ordered Ga₀.₅In₀.₅As₀.₅Sb₀.₅ in #160 was studied in PET-OMAD-S (machine-learned potential), where its ΔEf equals -0.17 eV per atom.